First-principles data

HFeSe2 [#63]; TPSS; density of states within about 0.2 eV of the Fermi level: 0.588 states/eV per atom; spin polarisation near the Fermi level: -22.95 %; largest spin moment on one atom: 0.482 μB
LiScO2 [#92]; rigid-ion Morse (force field); shear modulus (Hill average): 17.31 GPa; Young's modulus (Hill average): 48.40 GPa; elastic constant C11: 85.84 GPa; elastic constant C12: 74.86 GPa; elastic constant C13: 67.21 GPa; elastic constant C33: 128.7 GPa
YAgSTe [#25]; PBE0@PBE; computed smallest direct gap: 2.027 eV
TiSi6C7 [#160], -0.75% biaxial strain in the (0001) plane; MACE-MPA-0 (machine-learned potential); volume: 10.8 Å³/atom
SnSi2Ge3 [Cm], Imm2 order; B3LYP; computed band gap: 1.22 eV
NbWSe4 [#187]; LDA; volume: 20.3 Å³/atom
Cu2GaAlS4 [#82], on the lattice of Cu2GaAlSe4; PBEsol; computed smallest direct gap: 0.470 eV
PtS2, ultrathin sheet; r2SCAN; electron affinity: 4.59 eV
α-MgCl2 [#166]; r2SCAN+D3(BJ)-ATM; static dielectric constant: 5.2
PbZr3O4F6 [#225], +0.75% biaxial strain in the (001) plane; PBEsol; volume: 11.7 Å³/atom
SiO2 [#155]; LDA; shear modulus (Hill average): 22.13 GPa; Young's modulus (Hill average): 59.03 GPa; elastic constant C11: 67.65 GPa; elastic constant C12: 27.14 GPa; elastic constant C13: 56.98 GPa [expt.: SiO2 (amorphous): shear modulus = 31.1 GPa; SiO2 (amorphous, vitreous): Young's modulus = 73 GPa (298 K)]
AuVO2 [R-3m]; PBE; density of states within about 0.2 eV of the Fermi level: 0.452 states/eV per atom; mean Fermi velocity: 3.066 10⁵ m/s; spin polarisation near the Fermi level: 85.89 %; largest spin moment on one atom: 0.799 μB
Sc4InN5 [I4/m], +2% biaxial strain in the (001) plane, other dimensions held; PET-OMat-S+D3(BJ) (machine-learned potential); energy relative to the unstrained cell: 12.88 meV/atom; mean in-plane stress, positive in tension: 8.390 GPa
Sn3C2Ge [I-4m2]; RPBE; volume: 21.4 Å³/atom
InTe-II, -1.2% biaxial strain in the (001) plane; PBEsol; density: 6.997 g/cm³; mean distance to the nearest neighbour: 3.044 Å; shortest distance from In to its first shell of neighbours: 3.044 Å; longest distance from In to its first shell of neighbours: 3.105 Å; strain normal to the (001) plane: 0.804 % [expt.: unstrained InTe (I4/mcm): density = 6.29 g/cm³ (298 K)]
Cs2AgSbBr6 double perovskite; PBE; electron effective mass: 0.27 m_e
LiAuPbN2 [#115]; PW91; density of states within about 0.2 eV of the Fermi level: 0.295 states/eV per atom
VCo4Ni3Al18 [Cm]; PBE; largest spin moment on one atom: 0.000 μB
Fe3PdN [#221]; PBE; volume: 11.5 Å³/atom
LiPt2Sn [P63/mmc], +0.75% biaxial strain in the (0001) plane; SCAN; computed band gap: 0.00 eV
V2SeS [#12]; LAK (remark: doubtful: it includes the strain energy of another functional's geometry); formation energy: -0.67 eV/atom
InGaS2, ultrathin sheet; PBE; electron effective mass: 0.22 m_e
InAlS3 [#194], -1% uniaxial strain along [11-20]; PBEsol; volume: 20.4 Å³/atom
Hf3ZrSe8, ultrathin sheet, +6% uniaxial strain along a shortest lattice vector, other dimensions held; HSE03; electron affinity: 4.87 eV